BiLuO2 in R-3m, rhombohedral, C at an interstitial site by r2SCAN => Eb of one added C atom -3.28 eV, lattice volume expansion due to a single carbon interstitial 3.6 Å3, net spin moment change of the simulation cell after inserting one carbon atom 0.00 Bohr magnetons
HgSb2 in P-3m1, trigonal, C at an interstitial site by r²SCAN+rVV10 (remark: sensitive to the k-mesh) => Eb of one added C atom -3.18 eV
NbMgLa2O6 in P21/c, monoclinic, C at an interstitial site by r2SCAN => Eb of one added C atom -3.12 eV, lattice volume expansion due to a single carbon interstitial 9.2 Å3, net spin moment change of the simulation cell after inserting one carbon atom -2 Bohr magnetons
ZnTi3N in Cmcm, orthorhombic, C at an interstitial site by r2SCAN => Eb of one added C atom -0.16 eV, lattice volume expansion due to a single carbon interstitial 6.4 Å3, net spin moment change of the simulation cell after inserting one carbon atom 0.00 Bohr magnetons
Ba2ZnGa in P21/m, interstitial C by r2SCAN => Eb of one added C atom -1.46 eV, lattice volume expansion due to a single carbon interstitial 9.3 Å3, net spin moment change of the simulation cell after inserting one carbon atom 0.04 Bohr magnetons
Hf6N5 in C2/m, interstitial C by r2SCAN => Eb of one added C atom 2.21 eV, lattice volume expansion due to a single carbon interstitial 2.2 Å3, net spin moment change of the simulation cell after inserting one carbon atom 0.00 Bohr magnetons
Ni5Si2 in Cccm, orthorhombic, C at an interstitial site by r2SCAN => Eb of one added C atom -1.24 eV, lattice volume expansion due to a single carbon interstitial 7.1 Å3, net spin moment change of the simulation cell after inserting one carbon atom 0.00 Bohr magnetons
Pd6B in C2/c, interstitial C by PBEsol => Eb of one added C atom -0.93 eV, lattice volume expansion due to a single carbon interstitial 7.7 Å3, net spin moment change of the simulation cell after inserting one carbon atom 0.00 Bohr magnetons
β-PtO2 in Pnnm, interstitial C by r2SCAN => Eb of one added C atom -2.68 eV, lattice volume expansion due to a single carbon interstitial 11.3 Å3, net spin moment change of the simulation cell after inserting one carbon atom 0.00 Bohr magnetons
Ta4GaC2 in Cmcm, interstitial C by r2SCAN => Eb of one added C atom -1.83 eV, lattice volume expansion due to a single carbon interstitial 6.3 Å3, net spin moment change of the simulation cell after inserting one carbon atom 0.00 Bohr magnetons
Y3TaN4 in Cmmm, interstitial C by r2SCAN => Eb of one added C atom -2.23 eV, lattice volume expansion due to a single carbon interstitial 11.8 Å3, net spin moment change of the simulation cell after inserting one carbon atom 0.00 Bohr magnetons
Au3Pd4 in R-3m, rhombohedral, C at an interstitial site by r2SCAN => Eb of one added C atom -0.22 eV, lattice volume expansion due to a single carbon interstitial 7.5 Å3, net spin moment change of the simulation cell after inserting one carbon atom -3.8 Bohr magnetons
Ir3Si2 in P-3m1, trigonal, C at an interstitial site by r2SCAN => Eb of one added C atom -3.32 eV, lattice volume expansion due to a single carbon interstitial 10.0 Å3, net spin moment change of the simulation cell after inserting one carbon atom 0.00 Bohr magnetons
HoY3Fe4Ge8O28 in P1, interstitial C by r²SCAN+U (remark: with the framework broken) => Eb of one added C atom -3.12 eV
ScPt2 in I41/amd, interstitial C by r2SCAN => Eb of one added C atom -2.50 eV, lattice volume expansion due to a single carbon interstitial 9.7 Å3, net spin moment change of the simulation cell after inserting one carbon atom 0.00 Bohr magnetons
Cd5TeSe4 in P3m1, trigonal, C at an interstitial site by r²SCAN+rVV10 (remark: with the framework broken) => Eb of one added C atom -5.05 eV